First-principles data

[DFT-r2SCAN] chalcopyrite CuInS2 (I-42d): density = 4.75 g/cm³, energy above competing phases = -42 meV/atom, cohesive energy = 3.69 eV/atom; vs experiment: density 4.75 g/cm³ (chalcopyrite)
[r2SCAN+rVV10] inverse trirutile Mn2TeO6 (P4_2/mnm): density = 5.74 g/cm³; vs experiment: density 5.69 g/cm³ (trirutile, powder, 293 K, pycnometry)
[DFT-r2SCAN] Sc30Ge40N (Amm2), ISPIN = 1: density = 5.30 g/cm³, cohesive energy = 4.68 eV/atom, states at Fermi level = 0.304 per eV per atom
[DFT-r2SCAN] ScBi15O24 (Pm): density = 8.79 g/cm³, energy above competing phases = 42 meV/atom, cohesive energy = 4.06 eV/atom
[r2SCAN+rVV10] ZrCa2N2 (P-3m1): density = 3.85 g/cm³, energy above competing phases = 59 meV/atom, cohesive energy = 5.41 eV/atom, states at Fermi level = 0.34 per eV per atom
[DFT-r2SCAN] HfZn2O4 (P4_122): density = 7.56 g/cm³, energy above competing phases = 77 meV/atom, cohesive energy = 5.44 eV/atom
[DFT-r2SCAN] TlSc31O64 (Cm): density = 4.27 g/cm³, energy above competing phases = 83 meV/atom, cohesive energy = 6.27 eV/atom
[r2SCAN+rVV10] GaSiSe3 (P-31m): density = 4.82 g/cm³, energy above competing phases = 58 meV/atom, cohesive energy = 3.71 eV/atom
[DFT-r2SCAN] ZnCo2Y2 (Immm): density = 6.44 g/cm³, energy above competing phases = 55 meV/atom, cohesive energy = 4.01 eV/atom, states at Fermi level = 0.56 per eV per atom
[DFT-r2SCAN] LaFeSi (P4/nmm): density = 5.97 g/cm³, energy above competing phases = 62 meV/atom, cohesive energy = 4.90 eV/atom, states at Fermi level = 0.74 per eV per atom
[DFT-r2SCAN] perovskite-type Rh3LaB: density = 9.86 g/cm³, energy above competing phases = -38 meV/atom, cohesive energy = 6.02 eV/atom, states at Fermi level = 0.57 per eV per atom
[r2SCAN+U] CrNaF4 (P2_1/c): density = 3.37 g/cm³, energy above competing phases = -8 meV/atom
[DFT-r2SCAN] Zn2ScSbO6 (R3): density = 5.88 g/cm³, energy above competing phases = 8 meV/atom, cohesive energy = 4.81 eV/atom
[r2SCAN+rVV10] BiAsS3 (P2_12_12_1): density = 5.19 g/cm³, cohesive energy = 3.24 eV/atom
[DFT-r2SCAN] Chevrel-phase Mo6AgSe8: density = 6.93 g/cm³, energy above competing phases = 41 meV/atom, cohesive energy = 4.35 eV/atom, states at Fermi level = 0.68 per eV per atom
[DFT-r2SCAN] Nb6Mg3O11 (P-3m1): density = 5.66 g/cm³, energy above competing phases = -18 meV/atom, cohesive energy = 6.43 eV/atom
[DFT-r2SCAN] scheelite-type WCaO4: density = 6.14 g/cm³, energy above competing phases = -130 meV/atom, cohesive energy = 6.43 eV/atom; vs experiment: density 6.12 g/cm³ (tetragonal, 293 K, X-ray density)
[r2SCAN+U] WCoPb2O6 (C2/m): density = 9.78 g/cm³, energy above competing phases = 19 meV/atom
[HSEsol] Nb12MnBi3O36 (P1): density = 6.05 g/cm³, energy above competing phases = 34 meV/atom
[DFT-r2SCAN] Zn2SrO3 (Cmc2_1): density = 5.21 g/cm³, energy above competing phases = 23 meV/atom, cohesive energy = 4.28 eV/atom
[r2SCAN+rVV10] Ba3Rh(CN)3 (P63/m): density = 4.62 g/cm³, energy above competing phases = -81 meV/atom, cohesive energy = 5.75 eV/atom
[r2SCAN+rVV10] Sr2MnSn2O8 (C2/m): density = 5.51 g/cm³, energy above competing phases = 51 meV/atom, cohesive energy = 5.28 eV/atom
[DFT-r2SCAN] Fe6AlSi (P4/mmm): density = 6.90 g/cm³, energy above competing phases = 22 meV/atom, cohesive energy = 4.71 eV/atom, states at Fermi level = 0.62 per eV per atom
[r2SCAN+U+rVV10] CoCuO2 (P6_3/mmc): density = 6.60 g/cm³, energy above competing phases = -9 meV/atom
[DFT-r2SCAN] Ru15LiB24 (P3m1): density = 7.94 g/cm³, energy above competing phases = 59 meV/atom, cohesive energy = 6.41 eV/atom, states at Fermi level = 0.22 per eV per atom
[DFT-r2SCAN] Y15CaSi16 (Cmm2): density = 4.34 g/cm³, energy above competing phases = 6 meV/atom, cohesive energy = 5.21 eV/atom, states at Fermi level = 0.48 per eV per atom
[DFT-r2SCAN] La5Ge3 (P6_3/mcm): density = 6.17 g/cm³, energy above competing phases = 45 meV/atom, cohesive energy = 4.72 eV/atom, states at Fermi level = 0.68 per eV per atom
[r2SCAN+rVV10] Ba3Rh4Ge16 (I4/mmm): density = 6.98 g/cm³, energy above competing phases = 24 meV/atom, cohesive energy = 4.56 eV/atom, states at Fermi level = 0.46 per eV per atom
[r2SCANh] TcSn8Pt7S8 (P1): density = 9.49 g/cm³, energy above competing phases = 63 meV/atom
[DFT-r2SCAN] Ga2Th (P6/mmm): density = 9.27 g/cm³, energy above competing phases = 6 meV/atom, cohesive energy = 4.61 eV/atom, states at Fermi level = 0.19 per eV per atom
[DFT-r2SCAN] Ga2Fe3Mn4 (P-1): density = 7.27 g/cm³, energy above competing phases = 83 meV/atom, cohesive energy = 3.68 eV/atom, states at Fermi level = 0.51 per eV per atom
[r2SCAN+rVV10] In2AuNi (Fm-3m): density = 11.66 g/cm³, energy above competing phases = 210 meV/atom, cohesive energy = 3.54 eV/atom, states at Fermi level = 0.28 per eV per atom